Calculated properties

compound	case	method	remark	result
cyclo[C(CH2CH3)(O)CCCCH]_ad → CH3CH2C(C)(O)CHCC_ad on the (10-15) surface of Ru	-	harmonic transition-state theory on rev-vdW-DF2	this method missed its lab check on barriers; the barrier may be too low, as DFT didn't follow the whole path	log10 of the forward rate constant in s⁻¹ (200 °C) 10.6; log10 of the forward rate constant in s⁻¹ (300 °C) 11.0; log10 of the forward rate constant in s⁻¹ (400 °C) 11.4; log10 of the backward rate constant in s⁻¹ (300 °C) 1.8
the reaction SiH4* → SiH3* + H* on Mo(110) precovered with 2.9 (CH3)3CN per nm²	1.75 nm² cell	harmonic transition-state theory on optB88-vdW//rev-vdW-DF2	the same calculation in rev-vdW-DF2 missed its lab check on clean surfaces' barriers; it may split as it lands	log10 of the forward rate constant in s⁻¹ (200 °C) 11.2; log10 of the forward rate constant in s⁻¹ (300 °C) 11.5; log10 of the forward rate constant in s⁻¹ (400 °C) 11.7